r2SCAN run on amorphous gallium zinc oxide with an atomic Ga:Zn ratio of 1:1, Zn atom (bonded to 4 O; 2.28 Å from the defect) at an O vacancy holding two H (charge +2; as one H on metal and a hydroxyl; the missing O was bonded to 2 Ga and 1 Zn; nearest metals Ga at 1.7 Å, Ga at 1.9 Å, Zn at 2.3 Å, Zn at 2.7 Å and Ga at 3.4 Å) (remark: such values missed their lab check; a learned potential made the glass) finished: ⁶⁷Zn quadrupole coupling C_Q (eQV_zz/h) = 29.9 MHz, asymmetry η_Q of the quadrupole coupling tensor = 0.38
DD-PBE0 on HSE06 geometries run on zinc blende indium monophosphide, In on the P site, charge +3, spin 1/2, about Cs symmetry, nucleus: In with 4 P at 2.54 to 2.61 Å, 5.8 Å from the atom with the most spin, mean of 2 alike (remark: this charge is never the stable one) finished: ∫(ρ↑ − ρ↓) dV over the atom's Voronoi cell = 0.018 electrons
r2SCAN run on NiAl (space group Pm-3m), Ti-O pair (Ti on Al's site and O off-centre on a vacant Ni site), CsCl type structure, 108-site supercell, 3.24 Å apart, on lattice sites 2.48 Å apart, sharing no host neighbours, O beside 4 Al and 1 Ni finished: V_rel(pair) − ΣV_rel(isolated defects) = -0.2 Å3, maximum displacement d_max of the host atoms = 0.28 Å, Bader charge on Ti = 1.37 e, shortest titanium-nickel distance = 2.47 Å, off-centre shift of titanium relative to its lattice site = 0.06 Å, Bader charge on O = -1.71 e
HSE06 on r2SCAN+rVV10 geometries run on polar orthorhombic (Pca21) Hf0.5Zr0.5O2 with Ba on 3.12% of the cation sites and compensating vacancies on 1.56% of the O sites, clamped to the polar phase's (111) plane at -3% biaxial strain, in its own lowest orientation, one quasi-random Zr16Hf15BaO63 cell (remark: not checked against measurements) finished: HOMO energy relative to the polar Pca2_1 film, anion-aligned = 0.00 eV, CBO with respect to the polar Pca21 film, aligned at the anions = 0.00 eV
PBEsol run on α-cristobalite SiO2(101) with 4.9 single silanols per nm², band of the torsion of OH bonded to Si (one mode per cell) at the reacting site after the step O-HfBr3* + NH3 → O-HfBr2(NH2)* + HBr (earlier: HfBr4 binds at O-H and loses Br as HBr), 1.6 nm² cell (remark: such values missed their lab check in r2SCAN+rVV10; another conformer than in r2SCAN+rVV10; the product may have lower forms) finished: harmonic frequency ω = 945 1/cm
ωB97M-V/SMD//B3LYP-D4 run on aqueous GeH2(SiH3)-OH + HF reaction (Ge–O cleavage, SiGe cluster model), with 3 extra explicit water molecules and 1 M etchant, via an associative route (remark: this method missed its lab check; the change with temperature is unreliable) finished: log10 of the per-bond transition state theory rate in s⁻¹ at 80 °C in 1 M etchant = 2.3
PW6B95-D3(BJ)//ωB97X-D3(BJ) run on gaseous PtBrF5 (remark: the singlet is spin-contaminated, so the true gap may be twice this; strong spin-orbit coupling is left out) finished: ΔE_ST (singlet minus triplet) = 5.2 kJ mol⁻¹
LDA run on polar orthorhombic (Pca21) ZrO2 with Sc on 3.12% of the cation sites and Cl on 1.56% of the anion sites, stress-free, one quasi-random Zr31ScO63Cl cell, uniform polarization reversal through the tetragonal structure (remark: the same calculation in r2SCAN+rVV10 missed its lab check; real films switch at far lower fields) finished: intrinsic E_c from the steepest slope of the path (forward) = 10.6 MV/cm, intrinsic coercive field from the maximum slope of the switching path, backward = 11.1 MV/cm
r2SCAN-D4/SMD//B3LYP-D4 run on hydrolysis of the Si–O bond of Si(CH3)2(OH)-OH (a low-k organosilicate cluster model) in aqueous solution, microsolvated by 3 additional waters, in pure water, associative channel (remark: this method missed its lab check; in ωB97M-V/SMD it lies below a neighboring minimum, so is no barrier from that side) finished: relative Gibbs energy of TS2 (hydrogen transfer, 25 °C, separated reactants as zero) = 111.3 kJ mol⁻¹, relative Gibbs energy of the third transition state (hydrogen transfer, 25 °C, separated reactants = 0) = 114.8 kJ mol⁻¹
optB88-vdW//rev-vdW-DF2 run on reaction cyclo[C(CHCH)CHCHCHCH]* → CHCHCHCHCCHCH* on Ni/Si-terminated NiSi(010) (axes b < a < c) (remark: not checked against measurements) finished: reaction energy at infinite separation of the adsorbed species = -0.01 eV
HSE06 on r2SCAN+rVV10 geometries run on polar orthorhombic (Pca21) HfO2 with Gd on 6.25% of the cation sites and compensating vacancies on 1.56% of the O sites, (001) film at 0% biaxial strain, one quasi-random Hf30Gd2O63 cell, uniform polarization reversal with the polar and spacer layers swapping roles (remark: not checked against measurements) finished: energy barrier for polarization reversal = 41.3 meV per formula unit
rev-vdW-DF2 run on elementary step H2O2* → OOH* + H* on CO-covered Mo(110) with 12.5 preadsorbed CO per nm², 1.12 nm² surface supercell (remark: this method missed its lab check on clean surfaces' barriers; the barrier may be far too high, as the path may not begin at the reactant's lowest pose; only an estimate, as no saddle converged; a reactant or product has no intact minimum; the clean surface's value is doubtful) finished: coverage-induced shift of the transition-state energy from its clean-surface value, both relative to the gas phase = 0.85 eV
G0W0@ωB97X-D3(BJ)//ωB97X-D3(BJ) run on gaseous AlFBr, name: bromofluoroaluminium (remark: not checked against measurements) finished: IE of occupied level 7, numbered from the top with degenerate levels merged = 24.3 eV, IE of occupied level 8, numbered from the top with degenerate levels merged = 36.2 eV
LAK on r2SCAN geometries run on amorphous In-Ga-Zn oxide (In:Ga:Zn = 1:1:2), O vacancy with one H 3.6 Å away (charge 0; as H on metal; the missing O was bonded to 1 In, 1 Ga and 2 Zn; the metals nearest to the vacant site are In at 2.0 Å, In at 2.0 Å, Zn at 2.1 Å, Ga at 2.6 Å and Zn at 3.3 Å) (remark: not checked against measurements; a learned potential made the glass; it may ionize in a larger cell; this form is never the stable one in HSE06) finished: standard deviation of the full EPR spectrum due to In, Ga and H hyperfine splittings = 247.0 mT, root-mean-square width of the entire electron spin resonance spectrum arising from indium, gallium and hydrogen hyperfine interactions (neglecting the nucleus that broadens it most) = 140.2 mT, spin delocalization (participation ratio, fraction of the ~160-atom cell) = 0.079
LAK with a full core hole on r2SCAN geometries run on amorphous multicomponent oxide with In, Ga and Zn cations in a mole ratio of 10:1:1, O atom (neighbours Ga at 1.87 Å (which has 4 O), Zn at 1.89 Å (4 O), In at 2.24 Å (5 O), In at 2.55 Å (5 O)), quenched sample no. 7, free of defects, convolved with a 1 eV broadening function, energies calibrated on the observed peak of ZnO (remark: not checked against measurements; a learned potential made the glass) finished: O K-edge XAS peak cross-section (1st of 3 peaks) = 1.13 Mb, oxygen K-edge photoabsorption cross section at peak 2 of 3 = 0.78 Mb, photoabsorption cross-section σ at the 3rd of 3 O K-edge peaks = 0.42 Mb
rev-vdW-DF2 run on atomic O on the Si-terminated MnP-type RhSi(011) surface, axes b < a < c, the most weakly bound atom of an adsorbed layer of 5.1 O atoms/nm² (4 per cell), with the others left on the surface, most stable site (remark: metastable, as a structure with a displaced host atom lies lower) finished: wavenumber ν̃ of the lowest of three localised oxygen vibrations in a static lattice = 342 1/cm, intermediate frequency among the three frozen-host vibrational modes of the oxygen atom = 392 1/cm, highest of the three vibrational frequencies of O (host atoms fixed) = 653 1/cm